DFT results

We ran GAM on AlCuMg in No. 74 and found that its N(E) within ~0.4 eV of EF is 0.266 states/eV per atom.
We ran optB88-vdW on MgTiSc2N in No. 123 and found that its N(E) within ~0.4 eV of EF is 0.818 states/eV per atom.